Computed values

Formula, Symmetry, Case, Theory, Remark, Result
Mo2AsP, Imm2, on the lattice of Ta2AsP, PBEsol, -, DOS near EF (about ±0.2 eV) 0.733 states/eV per atom; mean magnitude of the group velocity on the Fermi surface 3.315 10⁵ m/s; direction-averaged Drude plasma frequency 3.936 eV; ρ0λ averaged over transport directions 12.29 10⁻¹⁶ Ω m²
TiV2, I4/mmm, -, r2SCAN, -, DOS near EF (about ±0.2 eV) 1.415 states/eV per atom; mean magnitude of the group velocity on the Fermi surface 2.876 10⁵ m/s; direction-averaged Drude plasma frequency 5.082 eV; free-carrier plasma energy in the ab plane 5.469 eV; c-axis Drude plasma frequency 4.202 eV; ρ0λ averaged over transport directions 6.410 10⁻¹⁶ Ω m²
AgSbSn, Amm2, -, SCAN+rVV10, -, DOS near EF (about ±0.2 eV) 0.380 states/eV per atom; mean magnitude of the group velocity on the Fermi surface 9.842 10⁵ m/s
CdLa3O, Pm-3m, -, SG4, doubtful, DOS near EF (about ±0.2 eV) 0.648 states/eV per atom
ZrTaNb, I4mm, in the unit cell of TiTaNb, PBEsol, -, DOS near EF (about ±0.2 eV) 1.472 states/eV per atom; mean magnitude of the group velocity on the Fermi surface 3.782 10⁵ m/s; direction-averaged Drude plasma frequency 6.639 eV; free-carrier plasma energy in the ab plane 6.997 eV; c-axis Drude plasma frequency 5.858 eV; ρ0λ averaged over transport directions 5.284 10⁻¹⁶ Ω m²
PtSi4C4Sn, P3m1, +1% (11-20) biaxial strain, BLYP, -, DOS near EF (about ±0.2 eV) 0.145 states/eV per atom; ΔE vs. the undeformed cell 2.818 meV atom⁻¹; mean in-plane normal stress in the tension-positive convention 3.354 GPa
fluorite-type PtSn2, Fm-3m, +2% (111) biaxial strain, optB86b-vdW, -, DOS near EF (about ±0.2 eV) 0.387 states/eV per atom; mean magnitude of the group velocity on the Fermi surface 8.463 10⁵ m/s; ΔE vs. the undeformed cell 6.955 meV atom⁻¹; mean in-plane normal stress in the tension-positive convention 2.292 GPa
1T-NbSe2, P-3m1, -0.75% uniaxial strain along [1-100], optPBE-vdW, -, DOS near EF (about ±0.2 eV) 0.634 states/eV per atom; mean magnitude of the group velocity on the Fermi surface 4.308 10⁵ m/s; ΔE vs. the undeformed cell 0.445 meV atom⁻¹; uniaxial stress (tension positive) -0.806 GPa
SrCa3Li2, P4mm, -, OFR2, -, DOS near EF (about ±0.2 eV) 1.022 states/eV per atom
NbMn4Cd, F-43m, on the lattice of NbMn4In, MS-B86bl, "doubtful: the run may have ended in a false, metastable or unconverged electronic or spin state", DOS near EF (about ±0.2 eV) 1.297 states/eV per atom; spin polarization near the Fermi level -2.68 %; largest atomic spin magnetic moment 1.846 μB
W2Rh2CuAl3, P4mm, -, PBEsol, -, DOS near EF (about ±0.2 eV) 0.515 states/eV per atom; Hill shear modulus 93.29 GPa; isotropic Young's modulus in the Voigt–Reuss–Hill (VRH) scheme 241.6 GPa; C11 260.9 GPa; C12 190.8 GPa; C13 133.0 GPa
WC-type ruthenium monoboride, -, +1% (10-10) biaxial strain, HSE06, -, DOS near EF (about ±0.2 eV) 0.202 states/eV per atom; mean magnitude of the group velocity on the Fermi surface 8.710 10⁵ m/s; ΔE vs. the undeformed cell 4.505 meV atom⁻¹; mean in-plane normal stress in the tension-positive convention 7.275 GPa
LaYGaZn, F-43m, -, LDA, -, DOS near EF (about ±0.2 eV) 0.899 states/eV per atom; mean magnitude of the group velocity on the Fermi surface 2.582 10⁵ m/s
rocksalt gallium telluride, Fm-3m, "ε_biax = +2.25% in the (001) plane, all other strains zero", HSE06, -, DOS near EF (about ±0.2 eV) 0.419 states/eV per atom; mean magnitude of the group velocity on the Fermi surface 10.67 10⁵ m/s; ΔE vs. the undeformed cell 7.080 meV atom⁻¹; mean in-plane normal stress in the tension-positive convention 1.863 GPa
GaAlNAs, P2221, "+2% biaxial strain in the (010) plane, other dimensions held", HSE06, "doubtful: the average over energy may be far from the value at the Fermi level itself, and can even change the other way", DOS near EF (about ±0.2 eV) 0.051 states/eV per atom
Zr2GaN, R3m, -, LAK, -, DOS near EF (about ±0.2 eV) 0.367 states/eV per atom; mean magnitude of the group velocity on the Fermi surface 4.969 10⁵ m/s
Si3C, P-4m2, -, GFN1-xTB (tight binding), -, DOS near EF (about ±0.2 eV) 0.154 states/eV per atom; mean magnitude of the group velocity on the Fermi surface 2.617 10⁵ m/s
MgPt2In, I4/mmm, -, LDA, -, DOS near EF (about ±0.2 eV) 0.260 states/eV per atom; mean magnitude of the group velocity on the Fermi surface 9.611 10⁵ m/s
SrCuO2, Cmcm, -3% biaxial strain in the (010) plane, r2SCAN+SOC, "doubtful: a missing or small moment may come from starting with too little spin, or none", DOS near EF (about ±0.2 eV) 0.173 states/eV per atom
ZrNbCu2Si4, P4mm, -, PBEsol, -, DOS near EF (about ±0.2 eV) 0.202 states/eV per atom; Hill shear modulus 108.4 GPa; isotropic Young's modulus in the Voigt–Reuss–Hill (VRH) scheme 265.2 GPa; C11 281.6 GPa; C12 114.6 GPa; C13 103.4 GPa
NbW2S4Te2, Cm, -, HSE06+D3(BJ), -, DOS near EF (about ±0.2 eV) 0.300 states/eV per atom
Mo4Pt, R-3m, -, v2-sregTM, -, DOS near EF (about ±0.2 eV) 0.811 states/eV per atom
La3Al4Ge2, P-62m, -, PBEsol, -, DOS near EF (about ±0.2 eV) 0.368 states/eV per atom; Hill shear modulus 41.51 GPa; isotropic Young's modulus in the Voigt–Reuss–Hill (VRH) scheme 104.8 GPa; C11 108.3 GPa; C12 50.79 GPa; C13 54.56 GPa
hexagonal WC, P-6m2, "+3% biaxial strain in the (11-20) plane, other dimensions held", r2SCAN+SOC, -, DOS near EF (about ±0.2 eV) 0.121 states/eV per atom; ΔE vs. the undeformed cell 56.40 meV atom⁻¹; mean in-plane normal stress in the tension-positive convention 27.07 GPa